OH-terminated amorphous HfO2 (6.7 OH nm⁻²), reaction [C6H6N]* + Hf(NO3)4 → NO3* + [C6H6N]Hf(NO3)3 at a full inhibitor layer of aniline (bound by aniline + OH* → C6H6N* + H2O; 4.2 per nm²), simulation cell cross-section 1.19 nm²
functional: r²SCAN+rVV10
remark: not checked against measurements; from a constrained structure, not a true saddle; one patch of a glass that a learned potential made; the true top may be higher
transition-state energy (relative to the separated reactants): 0.92 eV